DFT results

NaAgYInI₆ (R3) | DFT (r2SCAN) (remark: doubtful) | electron band mass 1.18 m_0
ZnB₂O₄ (C2/c) | PBEsol+SOC | electron band mass 0.55 m_0
Rb₂AuI (R3̄m) | DFT (r2SCAN) | electron band mass 0.52 m_0
ordered Ba₀.₈Ca₀.₂Te (I4/mmm) | DFT (r2SCAN) (remark: doubtful) | electron band mass 0.40 m_0